Computed values

## SiI3OH adsorbed on Mo/Si-terminated tetragonal MoSi2(110)
detailed balance with unit sticking on r²SCAN+rVV10//rev-vdW-DF2 results
remark: the same calculation in rev-vdW-DF2 missed its lab check on binding energies
log10 of the desorption rate constant in s⁻¹ (200 °C): -12.1
log10 of the desorption rate constant in s⁻¹ (300 °C): -6.9
log10 of the desorption rate constant in s⁻¹ (400 °C): -3.3

## adsorbed HCl on β-phase Mo2N(001) with a mixed Mo–N termination
detailed balance with unit sticking on r²SCAN+rVV10//rev-vdW-DF2 results
remark: the same calculation in rev-vdW-DF2 missed its lab check on binding energies; some starts fell apart, so it may be short-lived
log10 of the desorption rate constant in s⁻¹ (200 °C): 8.9
log10 of the desorption rate constant in s⁻¹ (300 °C): 9.7
log10 of the desorption rate constant in s⁻¹ (400 °C): 10.3

## CH3CCH adsorbate on (021)-oriented C49 TiSi2 terminated by its Si plane (lattice constants a < c < b)
detailed balance with unit sticking on RPBE//rev-vdW-DF2 results
remark: the same calculation in rev-vdW-DF2 missed its lab check on binding energies
log10 of the desorption rate constant in s⁻¹ (200 °C): 3.7
log10 of the desorption rate constant in s⁻¹ (300 °C): 6.1
log10 of the desorption rate constant in s⁻¹ (400 °C): 7.8

## Mo(111) with adsorbed CH3CHCH2
detailed balance with unit sticking on rev-vdW-DF2 results
remark: this method missed its lab check on binding energies
log10 of the desorption rate constant in s⁻¹ (200 °C): 1.3
log10 of the desorption rate constant in s⁻¹ (300 °C): 4.1
log10 of the desorption rate constant in s⁻¹ (400 °C): 6.0

## Cu(111) with adsorbed SiHCl3
detailed balance with unit sticking on optB88-vdW//rev-vdW-DF2 results
remark: the same calculation in rev-vdW-DF2 missed its lab check on binding energies
log10 of the desorption rate constant in s⁻¹ (200 °C): 11.2
log10 of the desorption rate constant in s⁻¹ (300 °C): 12.0
log10 of the desorption rate constant in s⁻¹ (400 °C): 12.4

## WO2F2 adsorbate on the silicon-terminated (112) face of tetragonal-phase WSi2
detailed balance with unit sticking on RPBE//rev-vdW-DF2 results
remark: the same calculation in rev-vdW-DF2 missed its lab check on binding energies
log10 of the desorption rate constant in s⁻¹ (200 °C): -0.3
log10 of the desorption rate constant in s⁻¹ (300 °C): 2.8
log10 of the desorption rate constant in s⁻¹ (400 °C): 5.1

## cyclic C(CH(CH3)2)CH2CH2C(CH3)CHCH adsorbed on Ru(10-11)
detailed balance with unit sticking on rev-vdW-DF2 results
remark: this method missed its lab check on binding energies; some starts fell apart, so it may be short-lived
log10 of the desorption rate constant in s⁻¹ (200 °C): -13.0
log10 of the desorption rate constant in s⁻¹ (300 °C): -7.4
log10 of the desorption rate constant in s⁻¹ (400 °C): -3.5

## SiCl4 on Si-terminated NiSi2(111)
detailed balance with unit sticking on r²SCAN+rVV10//rev-vdW-DF2 results
remark: the same calculation in rev-vdW-DF2 missed its lab check on binding energies
log10 of the desorption rate constant in s⁻¹ (200 °C): 11.8
log10 of the desorption rate constant in s⁻¹ (300 °C): 12.4
log10 of the desorption rate constant in s⁻¹ (400 °C): 12.8

## BH2N(C(CH3)(NCH3))(CH3) adsorbed on the Rh(111) surface
detailed balance with unit sticking on rev-vdW-DF2 results
remark: this method missed its lab check on binding energies
log10 of the desorption rate constant in s⁻¹ (200 °C): -10.4
log10 of the desorption rate constant in s⁻¹ (300 °C): -5.1
log10 of the desorption rate constant in s⁻¹ (400 °C): -1.5

## IrF6 adsorbed on Si-terminated IrSi(011) (axes b < a < c)
detailed balance with unit sticking on optB88-vdW//rev-vdW-DF2 results
remark: the same calculation in rev-vdW-DF2 missed its lab check on binding energies
log10 of the desorption rate constant in s⁻¹ (200 °C): -32.4
log10 of the desorption rate constant in s⁻¹ (300 °C): -24.0
log10 of the desorption rate constant in s⁻¹ (400 °C): -18.2

## SiH3CH2CHCH2 on Si-terminated CoSi2(111)
detailed balance with unit sticking on r²SCAN+rVV10//rev-vdW-DF2 results
remark: the same calculation in rev-vdW-DF2 missed its lab check on binding energies
log10 of the desorption rate constant in s⁻¹ (200 °C): 7.9
log10 of the desorption rate constant in s⁻¹ (300 °C): 9.6
log10 of the desorption rate constant in s⁻¹ (400 °C): 10.8

## Ir(111) with adsorbed IrF3
detailed balance with unit sticking on RPBE//rev-vdW-DF2 results
remark: the same calculation in rev-vdW-DF2 missed its lab check on binding energies
log10 of the desorption rate constant in s⁻¹ (200 °C): -12.7
log10 of the desorption rate constant in s⁻¹ (300 °C): -7.3
log10 of the desorption rate constant in s⁻¹ (400 °C): -3.6

## NH3(ads) on the mixed Ni–Si termination of NiSi(010) (unit cell edges b < a < c)
detailed balance with unit sticking on RPBE//rev-vdW-DF2 results
remark: the same calculation in rev-vdW-DF2 missed its lab check on binding energies
log10 of the desorption rate constant in s⁻¹ (200 °C): 10.6
log10 of the desorption rate constant in s⁻¹ (300 °C): 11.4
log10 of the desorption rate constant in s⁻¹ (400 °C): 12.1

## Ni(111) with adsorbed HCl
detailed balance with unit sticking on optB88-vdW//rev-vdW-DF2 results
remark: the same calculation in rev-vdW-DF2 missed its lab check on binding energies
log10 of the desorption rate constant in s⁻¹ (200 °C): 11.0
log10 of the desorption rate constant in s⁻¹ (300 °C): 11.4
log10 of the desorption rate constant in s⁻¹ (400 °C): 11.6

## MoO2Cl on Si-terminated Mo3Si(110)
detailed balance with unit sticking on r²SCAN+rVV10//rev-vdW-DF2 results
remark: the same calculation in rev-vdW-DF2 missed its lab check on binding energies
log10 of the desorption rate constant in s⁻¹ (200 °C): -28.4
log10 of the desorption rate constant in s⁻¹ (300 °C): -20.2
log10 of the desorption rate constant in s⁻¹ (400 °C): -14.5

## adsorbed Al(CH3)2Cl on Al/Sc-terminated Al3Sc(111)
detailed balance with unit sticking on rev-vdW-DF2 results
remark: this method missed its lab check on binding energies; some starts fell apart, so it may be short-lived
log10 of the desorption rate constant in s⁻¹ (200 °C): 2.8
log10 of the desorption rate constant in s⁻¹ (300 °C): 5.3
log10 of the desorption rate constant in s⁻¹ (400 °C): 7.0

## SiCl3OC(CH3)(CHC(CH3)(O)) adsorbed on Co/Si-terminated CoSi(100)
detailed balance with unit sticking on optB88-vdW//rev-vdW-DF2 results
remark: the same calculation in rev-vdW-DF2 missed its lab check on binding energies; a lower, chelated state may have been missed
log10 of the desorption rate constant in s⁻¹ (200 °C): -4.0
log10 of the desorption rate constant in s⁻¹ (300 °C): 0.1
log10 of the desorption rate constant in s⁻¹ (400 °C): 3.0

## Pt(111) with adsorbed H2O
detailed balance with unit sticking on optB88-vdW//rev-vdW-DF2 results
remark: the same calculation in rev-vdW-DF2 missed its lab check on binding energies
log10 of the desorption rate constant in s⁻¹ (200 °C): 10.9
log10 of the desorption rate constant in s⁻¹ (300 °C): 11.5
log10 of the desorption rate constant in s⁻¹ (400 °C): 11.8

## Al(N(CH3)2)2(iPr-amd) adsorbed on Al/Ni-terminated NiAl(110), iPr-amd: N,N'-diisopropylacetamidinate
detailed balance with unit sticking on optB88-vdW//rev-vdW-DF2 results
remark: the same calculation in rev-vdW-DF2 missed its lab check on binding energies
log10 of the desorption rate constant in s⁻¹ (200 °C): 0.6
log10 of the desorption rate constant in s⁻¹ (300 °C): 4.4
log10 of the desorption rate constant in s⁻¹ (400 °C): 7.0

## TiCl3 on Al-terminated Al3Ti(110)
detailed balance with unit sticking on r²SCAN+rVV10//rev-vdW-DF2 results
remark: the same calculation in rev-vdW-DF2 missed its lab check on binding energies; may include the slab's own magnetism
log10 of the desorption rate constant in s⁻¹ (200 °C): -10.2
log10 of the desorption rate constant in s⁻¹ (300 °C): -5.4
log10 of the desorption rate constant in s⁻¹ (400 °C): -2.0

## surface-bound SiO on aluminum-terminated θ-CuAl2(001)
detailed balance with unit sticking on r²SCAN+rVV10//rev-vdW-DF2 results
remark: the same calculation in rev-vdW-DF2 missed its lab check on binding energies
log10 of the desorption rate constant in s⁻¹ (200 °C): -14.3
log10 of the desorption rate constant in s⁻¹ (300 °C): -8.9
log10 of the desorption rate constant in s⁻¹ (400 °C): -5.1

## Al/Co-terminated CoAl(110) slab with adsorbed Al(iPr-amd)I2, iPr-amd: N,N'-diisopropylacetamidinate
detailed balance with unit sticking on rev-vdW-DF2 results
remark: this method missed its lab check on binding energies; an adsorbate has partly split
log10 of the desorption rate constant in s⁻¹ (200 °C): -18.5
log10 of the desorption rate constant in s⁻¹ (300 °C): -12.0
log10 of the desorption rate constant in s⁻¹ (400 °C): -7.4

## AlH(N(CH3)2)2 adsorbed on Al-terminated γ-TiAl(110)
detailed balance with unit sticking on optB88-vdW//rev-vdW-DF2 results
remark: the same calculation in rev-vdW-DF2 missed its lab check on binding energies
log10 of the desorption rate constant in s⁻¹ (200 °C): -9.9
log10 of the desorption rate constant in s⁻¹ (300 °C): -4.7
log10 of the desorption rate constant in s⁻¹ (400 °C): -1.2

## adsorbed Al(CH3)3 on Al/Ir-terminated IrAl(110)
detailed balance with unit sticking on r²SCAN+rVV10//rev-vdW-DF2 results
remark: the same calculation in rev-vdW-DF2 missed its lab check on binding energies; a bond is so stretched that an adsorbate may be little more than its pieces; some starts fell apart, so it may be short-lived
log10 of the desorption rate constant in s⁻¹ (200 °C): -3.7
log10 of the desorption rate constant in s⁻¹ (300 °C): -0.1
log10 of the desorption rate constant in s⁻¹ (400 °C): 2.4